DFT results

Q: What does HSE06 give for monoclinic YSbSe$_{3}$ in P2$_{1}$/m?
A: The calculated min. direct gap is 1.82 eV and the calculated band gap including spin-orbit coupling is 1.32 eV.

Task: estimate the r²SCAN+rVV10 result for Y5BiTe4 in Immm.
Answer: bulk modulus K 67 GPa

Q: What does r²SCAN+rVV10 give for AgZnInSe3 in C2221?
A: The bulk modulus K is 59 GPa.

Task: estimate the r²SCAN+U result for MnCr2O8 in P-3.
Answer: shear modulus 23 GPa and Young modulus 51 GPa

Task: estimate the HSE06 result for Sr3SbBO3 in P63/mmc.
Answer: calculated min. direct gap 3.04 eV

Q: What does HSE06 give for monoclinic Ag$_{2}$InAlSe$_{2}$S$_{2}$ in C2?
A: The magnetization M is 0.00 Bohr magnetons per atom.

Task: estimate the r2SCAN result for orthorhombic SrPdCu in Pnma.
Answer: formation energy from the elements -0.35 eV/atom

Task: estimate the r²SCAN+rVV10 result for orthorhombic Na$_{2}$PbO$_{2}$ in Pbcn.
Answer: calculated density 5.62 g/cc, decomposition energy (negative if stable) -29 meV atom⁻¹ and cohesive energy 3.68 eV/atom

Task: estimate the r²SCAN with independent particles and r²SCANh's gap, at long wavelengths result for Mg2Sn2AsP3 in C2 (gap: own, wavelength: 1550, thickness: 500).
Answer: long-wavelength refractive index (IPA) 2.85 and long-wavelength birefringence in the independent-particle approximation 0.038

Q: What does r2SCAN give for zinc-blende BePo (remark: without LO-TO splitting)?
A: The highest Γ-point phonon frequency is 424 1/cm.

Task: estimate the r²SCAN, from the Fermi surface result for orthorhombic ScHf$_{2}$Sn in Cmcm.
Answer: mean intraband plasma frequency 2.06 eV

Q: What does r²SCAN+U, with HSE06's ε∞ give for inverse spinel NiFe$_{2}$O$_{4}$ in Imma?
A: The maximum phonon frequency ω$_{max}$ at Γ (with NAC) is 707 1/cm.

Task: estimate the r²SCAN+rVV10 result for tetragonal Cu$_{2}$AsS$_{4}$ in I$\bar{4}$2m (remark: the magnetic order is undecided).
Answer: highest magnetic moment on any atom 0.12 μB, μ$_{0M}$ 0.05 T, magnitude of the spin polarization at the Fermi level 23 % and energy of the lowest non-ferromagnetic order relative to the ferromagnetic state 2 meV per magnetic atom

Task: estimate the r2SCAN result for Sr3PuN4 in Fmm2.
Answer: shear modulus 45 GPa and Young modulus 114 GPa

Q: What does r2SCAN give for orthorhombic Mg$_{2}$Co$_{5}$B$_{4}$ in Pbam?
A: The shear modulus is 124 GPa and the Young modulus is 310 GPa.

Task: estimate the PBEsol result for monoclinic NiRuSe$_{4}$ in P2$_{1}$/c.
Answer: shear modulus 66 GPa and Young modulus 168 GPa

Q: What does r2SCAN give for cubic MnCoAl$_{2}$ in Fm$\bar{3}$m (NM calculation)?
A: The formation energy from the elements is -0.15 eV/atom.

Q: What does r²SCAN, Reuss's bound at 300 K give for monoclinic Ba$_{2}$TaN$_{3}$ in C2/c?
A: The r2SCAN-calculated K$_{Reuss}$ at 300 K is 62.4 GPa.

Task: estimate the HSE06 result for monoclinic BeSnAsP in Cc.
Answer: calculated min. direct gap 1.56 eV

Q: What does PBEsol give for TiCd in P4/nmm?
A: The calculated density is 7.32 g/cc, the decomposition energy (negative if stable) is -9 meV atom⁻¹ and the density of states at the Fermi level is 0.61 per eV per atom.

Task: estimate the r2SCAN result for monoclinic AgZnInTe$_{3}$ in Cm.
Answer: formation energy from the elements -0.42 eV/atom

Task: estimate the r2SCAN result for a (100)-oriented orthorhombic CaCuGe$_{2}$ surface in Cmcm.
Answer: γ$_{surf}$ 0.93 J m⁻²

Task: estimate the r2SCAN result for chalcopyrite AgAlS$_{2}$ (temperature: 300).
Answer: κ$_{ph}$ ∥ c (300 K, BTE, r2SCAN) 1.08 W/mK

Q: What does r2SCAN give for a (211) slab of geversite (PtSb$_{2}$)?
A: The WF is 4.79 eV.